Calculated properties

Crystal & Space group & System & Functional & Remark & Result \\
\hline
TiV8Mo3 & P3m1 & - & r²SCAN & - & density of states within about 0.4 eV of the Fermi level 0.728 states/eV per atom \\
Ca3LaY3Te8 & R-3m & - & LDA & - & density of states within about 0.4 eV of the Fermi level 0.292 states/eV per atom \\
YPd8Ga4 & C2/m & Sn_Ga center, 1 of 8 replaced & GGA-PBEsol & doubtful: it relaxed to a cell whose proportions differ from the given one's by over 8% & density of states within about 0.4 eV of the Fermi level 0.418 states/eV per atom \\
AgCuZnGeTe4 & I-4 & Cd_Zn center, 1 of 5 replaced & r2SCAN+SOC & - & density of states within about 0.4 eV of the Fermi level 0.123 states/eV per atom \\
Nb2PtSi2 & C2/m & V_Pt^× center, cell size N_atoms = 30 & HSE & doubtful: the average over energy may be far from the value at the Fermi level itself, and can even change the other way & density of states within about 0.4 eV of the Fermi level 0.281 states/eV per atom \\
Zr6SnBi2 & P31m & - & LDA & - & density of states within about 0.4 eV of the Fermi level 0.703 states/eV per atom \\
LiBa2PtO6 & Fm-3m & Pd_Pt center, 1 of 4 replaced & r²SCAN & - & density of states within about 0.4 eV of the Fermi level 0.795 states/eV per atom \\
CuAg3Al3 & R3 & - & GGA-PBEsol & - & density of states within about 0.4 eV of the Fermi level 0.299 states/eV per atom; shear modulus (Hill average) 32.80 GPa; Young's modulus (Hill average) 89.56 GPa; elastic constant C11 152.1 GPa; elastic constant C12 91.44 GPa; elastic constant C13 79.95 GPa \\
Mo4Co3Ir & Pmm2 & - & GGA-PBEsol & - & density of states within about 0.4 eV of the Fermi level 0.947 states/eV per atom; energy of mixing from MoIr and MoCo in the Pmma structure 19.40 meV/atom \\
In2SnGeTe4 & P2/m & Bi_Te center (next to 2 Ge, 3 In and 1 Sn), 4.17% Bi doping & GGA-PBEsol & - & density of states within about 0.4 eV of the Fermi level 0.401 states/eV per atom \\
Si2CGe & Cm & V_Si^× center (site 3 of 8), cell size N_atoms = 48 & r2SCAN+D3(BJ)+SOC & - & density of states within about 0.4 eV of the Fermi level 0.159 states/eV per atom \\
Ni2AgCuAl6 & P3m1 & Al_Ni^× center (site 1 of 2), cell size N_atoms = 40 & LDA & - & density of states within about 0.4 eV of the Fermi level 0.257 states/eV per atom \\
Pt2Ge & P31m & Rh_Ge center (site 1 of 2), 1 of 9 replaced & r2SCAN+SOC & - & density of states within about 0.4 eV of the Fermi level 0.494 states/eV per atom \\
YCu2Si2 & Fmmm & - & HSE & - & density of states within about 0.4 eV of the Fermi level 0.180 states/eV per atom; shear modulus (Hill average) 81.27 GPa; Young's modulus (Hill average) 198.2 GPa; Poisson's ratio (Hill average) 0.220; longitudinal speed of sound in a polycrystal 6.276 km/s; transverse speed of sound in a polycrystal 3.762 km/s \\
La2PdAs2 & P63/mmc & - & OFR2 & - & density of states within about 0.4 eV of the Fermi level 0.236 states/eV per atom \\
NiCu3 & C2/m & V_Cu^× center (site 2 of 3), cell size N_atoms = 32 & r2SCAN+rVV10 & doubtful: the average over energy may be far from the value at the Fermi level itself, and can even change the other way & density of states within about 0.4 eV of the Fermi level 0.541 states/eV per atom \\